First-principles data

formula; symmetry; case; theory; cleaving energy [J m-2]
HfCu2Se3; P21/m; isolated sheet, 2 layers; r2SCAN+D3(BJ)-ATM; 0.31
HfVSnS6; Cm; sheet, 2 layers; PET-OMat-S+D3(BJ) (machine-learned potential); 0.42